Simulation summary

- ordered Ge0.125Si0.875 in R3m, #160, antimony dopant on a silicon site (site 12 of 14), 1 in 42: DFT (r2SCAN) lattice constant a 3.881 Å, lattice constant c 75.97 Å, mean distance from the doped site to its 4 nearest neighbours 2.590 Å, change in volume per atom 1.042 %